DFT results

WMoO6 in C2/m by SCAN -> conduction-band effective mass 0.26 mₑ
LiAgTaNbO₆ in C2, No. 5 by DFT (PBE) -> harmonic average of the effective mass of holes over crystal directions 2.451 mₑ
NbSn₂Te₆ in C2/m, No. 12 by optB88-vdW -> theoretical bandgap energy 0.00 eV
Ba₂LaVO₆ in C2/m, No. 12 by WC -> volume 15.0 Å³ per atom
MnFeCo₆ in Fm3̄m, No. 225, constrained to the MnFePd₆ lattice by SevenNet-l3i5 (machine-learned potential) -> bulk modulus K 70 GPa
WRe₂ in Fmmm, No. 69 by DFT (PBEsol) -> density 20.51 g cm⁻³, average nearest-neighbor distance 2.688 Å, lattice parameter a 3.114 Å, b-axis length 4.395 Å, length of lattice vector c 13.16 Å, avg. NN distance at the Re site (8 neighbors) 2.691 Å
CsBrF6 in R-3, -2.25% uniaxial strain along [0001], other dimensions held by PBE0@PBE -> theoretical minimum direct band gap 6.135 eV
CuSe, atomically thin sheet by DFT (PBE) -> WF 5.67 eV